First-principles data

HSE gives the (001) surface of PdRa₂O₃ (Immm) (slab thickness = 6.7 Å) a theoretical energy gap of 1.61 eV.